Simulation summary

Compound	Space group	Case	Theory	Remark	Result
C	Fd-3m	S on C's site at the 90° Shockley partial, Burgers vector 1/6⟨112⟩, line along ⟨110⟩, glide plane (111), core structure: glide set, with the double-period reconstruction, one defect per 10.1 Å of line	HSE06 on r2SCAN geometries	not checked against measurements	ground-state charge of the core-segregated defect with E_F at the middle of the band gap 0.00 e; most stable charge state in the bulk with the Fermi level at mid-gap 1 e; (+2/+1) transition level above the bulk valence band maximum for the defect at the dislocation core 0.91 eV; (+1/0) transition level above the bulk valence band maximum for the defect at the dislocation core 1.66 eV; (0/-2) transition level above the bulk valence band maximum for the defect at the dislocation core 4.18 eV; charge transition level ε(+2/+1) in the bulk, relative to the VBM 2.45 eV
GaN (gallium(III) nitride)	P6_3mc	N-site P at a full basal ⟨a⟩ screw dislocation, Burgers vector 1/3⟨11-20⟩, line along ⟨11-20⟩, core structure: shuffle set, in the middle of a six-membered ring, one defect per 12.7 Å of line	HSE06 on r2SCAN geometries	not checked against measurements	ground-state charge of the core-segregated defect with E_F at the middle of the band gap 0.00 e; most stable charge state in the bulk with the Fermi level at mid-gap 0.00 e; (+2/0) transition level above the bulk valence band maximum for the defect at the dislocation core 1.29 eV; charge transition level ε(+1/0) in the bulk, relative to the VBM 0.05 eV